Calculated properties

Within r2SCAN meta-GGA, WSi (space group P4/nmm) is found to have a centroid of the occupied tungsten d states of -3.06 eV.